crystal & symmetry & case & theory & lower vibrational energy ħω of Br perpendicular to the migration path (host atoms fixed) [meV] & upper local-mode energy ħω_⊥ of bromine transverse to the path (frozen host) [meV] \\
\hline
CTa & Fm$\bar{3}$m & Br interstitial migration, at rest Br takes a site of C and pushes that atom out, at the highest saddle for diffusion in three dimensions, Br next to 4 C and 4 Ta & DFT (r2SCAN) & 42 & 42 \\